Calculated properties

We ran r2SCAN, with faces that a learned potential relaxed and DFT didn't on tetragonal PrCoSi in No. 129 and found that its E_f (5 nm NP, from slabs relaxed by MLIP, not DFT) is -0.420 eV per atom.